Computed values

r2SCAN gives Sc4Pd15In in P4/mmm an ε″ (interband, 0.5 eV) of 62, an ε″ (interband, 0.75 eV) of 21, an ε″ (interband, 1 eV) of 12, an ε″ (interband, 1.25 eV) of 12, an ε″ (interband, 1.5 eV) of 15 and an ε″ (interband, 2 eV) of 25.
r2SCAN gives Y2FeNi9 in Cmmm (remark: metallic, and in good metals electrons carry most of the heat) a ratio of bulk to shear moduli (K/G) of 2.11, a v_l of 5.77 km s⁻¹, a sound velocity v_T (shear mode) of 3.11 km s⁻¹, an average sound velocity of 3.47 km s⁻¹, a θ_Debye of 435 K and a κ_L,min of 1.2 W/m·K.
HSE06 predicts that ThAgAsO in P4/nmm has a theoretical VBM–CBM gap of 0.41 eV.
r2SCAN+rVV10 gives Rb3USe4 in P2/c a magnetic moment of 0.00 μB per atom.
r2SCAN+rVV10 predicts that Ba2IrN in P4/mmm has a DOS at E_F with SOC of 0.71 per eV per atom.
r2SCAN predicts that Pd13In2 in P-1 has a Fermi-level density of states of 1.14 per eV per atom.
r2SCAN+rVV10 predicts that Cs3Bi2 in C2/c has an unscreened intraband plasma energy of 0.63 eV, a lowest principal unscreened plasma frequency of 0.52 eV, an energy of the lowest plasmon mode of 7.35 eV, a solar absorptivity of the opaque material of 76 %, a fraction of daylight transmitted by a 10-nm-thick film of 69 % and a hyperbolic window width of 0.00 eV.
r2SCAN gives Sr2Pd4Zn3Sn in P-4m2 an average Bader volume of Sr of 18.8 Å^3, an average Bader volume of Pd of 23.8 Å^3, an average Bader volume of Zn of 16.4 Å^3 and an average Bader volume of Sn of 22.9 Å^3.